First-principles data

| compound | symmetry | case | functional | share of κ_lat due to interband phonon tunnelling at 300 K (r2SCAN, Boltzmann equation, mass substitution on one element) [%] | relative weight of four-phonon processes in the scattering of heat-conducting phonons at 300 K after changing the mass of one atomic species (r2SCAN Boltzmann transport) [%] | phonon mean free path at 50% cumulative lattice thermal conductivity at 300 K (BTE, r2SCAN, one element's mass changed) [nm] | r2SCAN phonon thermal conductivity in the a direction at 300 K from Boltzmann transport theory with one element's mass artificially altered [W/m·K] | κl,b (300 K, BTE, r2SCAN, mass substitution on one element) [W/m·K] | κL along c at 300 K (r2SCAN BTE, mass of one atomic species changed) [W/m·K] |
|---|---|---|---|---|---|---|---|---|---|
| barium antimonate (BaSb2O6) | P-31m | temperature: 300, mass of: Sb, mass: 180.9 | Boltzmann equation in r2SCAN, with Sb's mass set to 180.9 | 1.86 | 6.7 | 31.8 | 9.48 | 9.48 | 3.94 |
| MgHgZn2O4 | I-42m | temperature: 300, mass of: Hg, mass: 112.4 | Boltzmann equation in r2SCAN, with Hg's mass set to 112.4 | 4.00 | 24.0 | 15.7 | 5.37 | 5.37 | 3.24 |
| In2Te2S | Cc | temperature: 300, mass of: S, mass: 127.6 | Boltzmann equation in r2SCAN+rVV10, with S's mass set to 127.6 | 3.54 | 18.5 | 58.5 | 2.08 | 1.37 | 2.13 |
| ZnSc2Se4 | Fd-3m | temperature: 300, mass of: Zn, mass: 300.0 | Boltzmann equation in r2SCAN+rVV10, with Zn's mass set to 300 | 4.80 | 7.9 | 103.9 | 4.53 | 4.53 | 4.53 |
| rock-salt magnesium selenide | - | temperature: 300, grain: 20, mass of: Mg, mass: 6.0 | Boltzmann equation in r2SCAN+rVV10, with Mg's mass set to 6 | 0.74 | 19.3 | 89.1 | 17.06 | 17.06 | 17.06 |
| Ba2SrTeO6 | R-3 | temperature: 300, mass of: O, mass: 4.0 | Boltzmann equation in r2SCAN, with O's mass set to 4 | 27.27 | 37.0 | 1.9 | 1.19 | 1.19 | 1.39 |
| Ag2ZnIn2S5 | C2221 | temperature: 300, mass of: Ag, mass: 27.0 | Boltzmann equation in r2SCAN, with Ag's mass set to 27 | 12.13 | 30.4 | 58.3 | 2.14 | 2.01 | 2.26 |
| chalcopyrite LiGaTe2 | I-42d | temperature: 300, mass of: Li, mass: 107.9 | Boltzmann equation in r2SCAN, with Li's mass set to 107.9 | 2.95 | 13.4 | 98.1 | 2.56 | 2.56 | 3.11 |
| Al2GeTe | I-42d | temperature: 300, mass of: Te, mass: 72.6 | Boltzmann equation in r2SCAN, with Te's mass set to 72.6 | 1.00 | 10.0 | 362.6 | 24.65 | 24.65 | 22.75 |
| defect chalcopyrite zinc aluminum telluride | - | temperature: 300, grain: 20, mass of: Al, mass: 69.7 | Boltzmann equation in r2SCAN, with Al's mass set to 69.7 | 1.00 | 8.0 | 107.0 | 5.72 | 5.72 | 6.72 |
| calcium metaniobate (CaNb2O6) | P21/c | temperature: 300, grain: 20, mass of: Ca, mass: 87.6 | Boltzmann equation in r2SCAN, with Ca's mass set to 87.6 | 16.88 | 5.6 | 16.7 | 5.54 | 3.36 | 3.33 |
| Zn2Sn2Sb3P | C2 | temperature: 300, mass of: P, mass: 121.8 | Boltzmann equation in r2SCAN+rVV10, with P's mass set to 121.8 | 0.83 | 11.7 | 160.8 | 11.04 | 11.40 | 10.81 |
| rocksaline MgMoN2 | - | temperature: 300, grain: 20, mass of: Mg, mass: 47.9 | Boltzmann equation in r2SCAN, with Mg's mass set to 47.9 | 0.22 | 5.9 | 84.0 | 62.20 | 62.20 | 38.63 |
| wolframite indium tantalate | - | temperature: 300, mass of: In, mass: 45.0 | Boltzmann equation in r2SCAN, with In's mass set to 45 | 3.00 | 3.0 | 60.9 | 12.14 | 9.10 | 15.79 |
| Mg2InPN4 | Pmn21 | temperature: 300, mass of: Mg, mass: 65.4 | Boltzmann equation in r2SCAN, with Mg's mass set to 65.4 | 0.50 | 2.9 | 435.6 | 33.13 | 27.27 | 35.43 |
| Ca2OS | Pmmn | temperature: 300, mass of: Ca, mass: 24.3 | Boltzmann equation in r2SCAN, with Ca's mass set to 24.3 | 3.68 | 15.6 | 12.4 | 8.95 | 11.72 | 5.99 |
| ilmenite-type lithium metaarsenate | R-3 | temperature: 300, mass of: Li, mass: 65.4 | Boltzmann equation in r2SCAN, with Li's mass set to 65.4 | 3.54 | 13.3 | 23.2 | 10.39 | 10.39 | 3.06 |
| TiGeO4 | P-421m | temperature: 300, mass of: Ge, mass: 47.9 | Boltzmann equation in r2SCAN, with Ge's mass set to 47.9 | 10.61 | 13.8 | 9.2 | 8.82 | 8.82 | 8.72 |
| YScSiO5 | C2/c | temperature: 300, mass of: Y, mass: 45.0 | Boltzmann equation in r2SCAN, with Y's mass set to 45 | 14.45 | 7.0 | 29.5 | 4.66 | 4.91 | 4.61 |
| YAgO2 | P63/mmc | temperature: 300, mass of: Ag, mass: 197.0 | Boltzmann equation in r2SCAN, with Ag's mass set to 197 | 0.80 | 16.3 | 49.2 | 13.36 | 13.36 | 22.08 |
| ordered Cd0.5Zn0.5Te | I-42d | temperature: 300, mass of: Cd, mass: 24.3 | Boltzmann equation in r2SCAN+rVV10, with Cd's mass set to 24.3 | 1.61 | 26.4 | 336.7 | 10.23 | 10.23 | 10.25 |
| AgAl3As2Te2 | P-4m2 | temperature: 300, mass of: As, mass: 168.0 | Boltzmann equation in r2SCAN+rVV10, with As's mass set to 168 | 2.46 | 21.8 | 20.5 | 3.97 | 3.97 | 1.18 |
| ZnBe3Se4 | R3m | temperature: 300, mass of: Se, mass: 32.1 | Boltzmann equation in r2SCAN, with Se's mass set to 32.1 | 1.03 | 6.8 | 95.4 | 32.18 | 32.18 | 15.61 |
| zinc rhodium oxide (ZnRh2O4) | Fd-3m | temperature: 300, grain: 20, mass of: Rh, mass: 45.0 | Boltzmann equation in r2SCAN, with Rh's mass set to 45 | 1.30 | 4.4 | 193.5 | 37.64 | 37.64 | 37.64 |